Simulation summary

Q: What does DFT (PBEsol) give for the solute In on the (110) surface of cubic W (wolfram) in Im-3m (unreconstructed vicinal (5 4 -1) surface, steps along [1-11], terrace width 11.6 Å, one In per 8.2 Å of step length, relative to In substituting for a surface-layer W atom at the terrace center) (remark: not checked against measurements)?
A: The site energy (in place of a step-edge W atom) is -0.25 eV, the site energy (in place of a top-layer W atom at the step's foot) is 1.46 eV, the site energy (attached to the step as an adatom, with the extra W atom at the bulk's energy) is -0.36 eV and the site energy (as an adatom on the terrace, with the extra W atom at the bulk's energy) is 0.40 eV.

Task: estimate the HSE06 on r2SCAN geometries (VASP) result for Ag on Cd's site at the I2 stacking fault on (0001) in hexagonal CdSe (cadmium(II) selenide) in P6_3mc (net charge -1, measured from its energy in the bulk on whichever side of the polar fault is lower in energy) (remark: not checked against measurements; uncertain by about 0.01 eV from the potential step across the fault).
Answer: site energy (0.4 Å from the fault's middle towards the cation face, in cubic stacking) 0.013 eV, site energy (3.1 Å from the fault's middle towards the anion face, in cubic stacking) 0.046 eV and site energy (4.0 Å from the fault's middle towards the cation face, in hexagonal stacking) -0.003 eV

Task: estimate the PBEsol on rescaled r2SCAN geometries (VASP) result for Te on Si's site at the triple Shockley stacking fault (5,3) on (0001) in SiC in P63mc (4H polytype, Zhdanov numbers counted towards the Si face, charge 0, relative to its cubic site in the bulk) (remark: not checked against measurements).
Answer: site energy (0.9 Å from the fault's middle towards the anion face, in cubic stacking) -0.315 eV, site energy (1.6 Å from the fault's middle towards the cation face, in hexagonal stacking) -0.164 eV and site energy (3.5 Å from the fault's middle towards the anion face, in cubic stacking) -0.409 eV

Q: What does PBEsol on rescaled r2SCAN geometries (VASP) give for O on N's site at the intrinsic stacking fault on (111) in cubic AlN (aluminium nitride) in F-43m (net charge +1, measured from its energy in the bulk on whichever side of the polar fault is lower in energy) (remark: not checked against measurements; uncertain by about 0.02 eV from the potential step across the fault)?
A: The site energy (0.3 Å from the fault's middle towards the anion face, in hexagonal stacking) is 0.315 eV, the site energy (2.2 Å from the fault's middle towards the cation face, in hexagonal stacking) is 0.075 eV and the site energy (4.7 Å from the fault's middle towards the cation face, in cubic stacking) is 0.004 eV.

Q: What does RPBE on rescaled PBEsol geometries give for the solute W on the (111) surface of cubic Ir (iridium) in Fm-3m (referenced to tungsten replacing a surface-layer iridium atom in the middle of the terrace, one solute per 8.1 Å of step, on unreconstructed vicinal (332) with terraces of width 12.5 Å and close-packed B steps exposing triangular microfacets) (remark: not checked against measurements)?
A: The site energy (in place of a step-edge Ir atom) is 0.10 eV, the site energy (in place of a top-layer Ir atom at the step's foot) is -0.47 eV, the site energy (attached to the step as an adatom, with the extra Ir atom at the bulk's energy) is 1.15 eV and the site energy (as an adatom on the terrace, with the extra Ir atom at the bulk's energy) is 1.99 eV.

Q: What does r2SCAN (VASP) give for Mn on In's site at the intrinsic stacking fault on (111) in cubic InP (indium monophosphide) in F-43m (net charge -1, measured from its energy in the bulk on whichever side of the polar fault is lower in energy) (remark: not checked against measurements; uncertain by about 0.005 eV from the potential step across the fault)?
A: The site energy (0.4 Å from the fault's middle towards the cation face, in hexagonal stacking) is 0.026 eV, the site energy (3.0 Å from the fault's middle towards the anion face, in hexagonal stacking) is 0.004 eV, the site energy (3.9 Å from the fault's middle towards the cation face, in cubic stacking) is 0.038 eV and the site energy (10.7 Å from the fault's middle towards the cation face, in cubic stacking) is 0.033 eV.

Q: What does RPBE on rescaled PBEsol geometries give for the solute Pb on the (111) surface of cubic Cu (copper) in Fm-3m ((557) vicinal, no reconstruction, ⟨110⟩/{100} steps, terrace width 12.4 Å, Pb–Pb separation 7.6 Å parallel to the step, energy zero: Pb_Cu in the surface layer at mid-terrace) (remark: not checked against measurements; sensitive to the k-mesh)?
A: The site energy (in place of a step-edge Cu atom) is -0.30 eV, the site energy (in place of a top-layer Cu atom at the step's foot) is 0.38 eV, the site energy (attached to the step as an adatom, with the extra Cu atom at the bulk's energy) is -0.24 eV and the site energy (as an adatom on the terrace, with the extra Cu atom at the bulk's energy) is 0.25 eV.